DFT results

With rev-vdW-DF2, we obtain for SiH4 adsorbed on Si-terminated tetragonal WSi2(112) precovered with 8.0 Cl per nm² (1.24 nm² cell) (remark: the surface itself rearranges; the layer rearranges into a lower form than its reference; may include a further rebuilding of the surface) a length of the Si–H bond in the adsorbed state of 1.49 Å.